Computed values

C12H13CuN3O8 (space group P-1, No. 2) was studied in r²SCAN+rVV10, where its mean Bader charge (N) equals -0.42 e, its mean Bader charge (H) equals 0.30 e, its mean Bader charge (Cu) equals 1.25 e, its mean Bader charge (C) equals 0.38 e and its mean Bader charge (O) equals -1.06 e.